Calculated properties

With r²SCAN, we obtain for Be2F3I (Cm) a theoretical band gap of 5.6 eV.
With r²SCAN, we obtain for CdSn2Se3 (P-3m1) (remark: doubtful: the gap is so narrow that the bands may be crossed or inverted) a theoretical band gap of 0.1 eV.